First-principles data

- an O vacancy near the interface of Hf0.5Zr0.5O2/SiO2 on Si(001), 2.6 Å into the amorphous SiO2 from interface 3, the second interface of SiO2 with Hf0.5Zr0.5O2, at a site bonded to 1 Hf + 1 Si: HSE (remark: one site in one model) net spin moment, q = 0 0.00 μ_B, minimum Si-Hf distance across the vacancy (q = 0) 3.09 angstrom
- vacant O site with 2 N occupying 2 adjacent O sites, near the amorphous Al$_{2}$O$_{3}$/amorphous In$_{3}$GaZn$_{2}$O$_{8}$ interface, in the amorphous Al$_{2}$O$_{3}$, 0.4 Å away from interface 1: HSE (remark: one site in one model; a broken-symmetry spin state) net spin moment, q = +2 0.00 μ_B, largest atomic Hirshfeld spin population, on N, charge state +2 -0.79 μ_B
- an N dangling bond (backed by three Ga) with added H near the interface of Al2SiO5 on GaN(0001), 1.2 Å into the GaN from interface 2, the N face, (000-1), of GaN against Al2SiO5: HSE (remark: one site in one model) net spin moment, q = +1 1 μ_B, largest atomic Hirshfeld spin population, on N, charge state +1 0.73 μ_B
- substitutional hafnium (Hf_In) with additional hydrogen near the a-HfO$_{2}$/a-In$_{3}$GaZn$_{2}$O$_{8}$ heterointerface, in the amorphous In$_{3}$GaZn$_{2}$O$_{8}$, 3.1 Å away from interface 1: HSE (remark: one site in one model) net spin moment, q = +2 0.00 μ_B
- P_Se substitutional impurity in unsupported Janus monolayer WSSe with 2H structure: HSE (remark: such sites, shapes and spins missed their lab check) net spin magnetic moment (q = +1) 0.0 μ_B, nearest-neighbor P–W distance in charge state +1 2.41 angstrom, net Bader charge of P in the +1 charge state -0.58 e, net spin magnetic moment (q = 0) 1 μ_B, nearest-neighbor P–W distance in charge state 0 2.38 angstrom, net Bader charge of P in the 0 charge state -0.57 e
- O vacancy in the vicinity of the a-InGa$_{3}$Zn$_{2}$O$_{8}$/a-Al$_{2}$O$_{3}$ interface, within a-Al$_{2}$O$_{3}$, 3.2 Å beyond interface 1, first shell of 4 Al: HSE (remark: one site in one model) net spin moment, q = 0 0.00 μ_B, minimum Al–Al distance across the vacancy (q = 0) 2.59 angstrom
- Se on S's site in free-standing monolayer 1T-ZrS2: HSE (remark: such sites, shapes and spins missed their lab check) net spin magnetic moment (q = +2) 0.0 μ_B, nearest-neighbor Se–S distance in charge state +2 2.23 angstrom, net Bader charge of Se in the +2 charge state -0.36 e, net spin magnetic moment (q = 0) 0.0 μ_B, nearest-neighbor Se–Zr distance in charge state 0 2.70 angstrom, net Bader charge of Se in the 0 charge state -1.02 e
- an O vacancy near the interface of monoclinic HfO2(001) on amorphous SiO2, 0.6 Å into the amorphous SiO2 from interface 2, at a site bonded to 1 Hf + 1 Si: HSE (remark: one site in one model) net spin moment, q = +2 0.00 μ_B, minimum Si-Hf distance across the vacancy (q = +2) 3.82 angstrom
- oxygen-vacancy–nitrogen complex near the interface of an amorphous Al$_{2}$O$_{3}$ film on amorphous InGaZnO$_{4}$, in the amorphous InGaZnO$_{4}$, 0.2 Å away from interface 1: HSE (remark: one site in one model) net spin moment, q = 0 1 μ_B, shortest interatomic distance from the N atom to a bonded neighbour, Ga, charge state 0 1.898 angstrom, intrinsic atomic orbital (IAO) partial charge of N in charge state 0 -0.84 e, largest atomic Hirshfeld spin population, on N, charge state 0 0.75 μ_B
- O dangling bond (backed by one Si) with added H near the interface of SiO2 on Si(001) (model 4), in the amorphous SiO$_{2}$, 7.4 Å away from interface 1: HSE (remark: one site in one model) net spin moment, q = 0 0.00 μ_B
- O vacancy near the interface of SiO$_{2}$ on the ±c polar faces of 4H-SiC, 0.7 Å into the amorphous SiO2 from interface 2, the C face, (000-1), of 4H-SiC against SiO2, at a site bonded to 1 C + 1 Si: HSE (remark: one site in one model) net spin moment, q = -1 1 μ_B, minimum C-Si distance across the vacancy (q = -1) 2.76 angstrom, largest atomic Hirshfeld spin population, on Si, charge state -1 0.45 μ_B
- Si monovacancy near the interface between HfO$_{2}$ and Si(001), in Si, 3.1 Å from interface 1 (upper Si(001) face in contact with HfO$_{2}$), site coordinated by 4 Si: HSE (remark: one site in one model) net spin moment, q = +2 0.00 μ_B, minimum Si–Si distance across the vacancy (q = +2) 2.41 angstrom
- one F atom on free-standing monolayer h-BN with a single B vacancy, at the transition state for passing through: r2SCAN+rVV10 net magnetic moment 0.00 μ_B, size of the largest atomic moment that opposes the main one (in its PAW sphere) 0.64 μB, size of the largest atomic moment (in its PAW sphere) 0.64 μB
- N on S's site in free-standing monolayer GeS (puckered): HSE (remark: such sites, shapes and spins missed their lab check) net spin magnetic moment (q = +1) 0.0 μ_B, nearest-neighbor N–Ge distance in charge state +1 1.74 angstrom, net Bader charge of N in the +1 charge state -1.50 e, net spin magnetic moment (q = 0) 1 μ_B, nearest-neighbor N–Ge distance in charge state 0 1.83 angstrom, net Bader charge of N in the 0 charge state -1.53 e
- W substituting for S in free-standing monolayer 2H-WS$_{2}$: HSE (remark: such sites, shapes and spins missed their lab check) net spin magnetic moment (q = +1) 1 μ_B, net spin magnetic moment (q = 0) 2 μ_B, net spin magnetic moment (q = -1) 3 μ_B
- one O$_{2}$ molecule on freestanding O-doped porous graphene (pore of one missing six-atom ring, 6 substitutional O atoms at the rim), in its well within the opening: rev-vdW-DF2 on r2SCAN+rVV10 geometries net magnetic moment 2 μ_B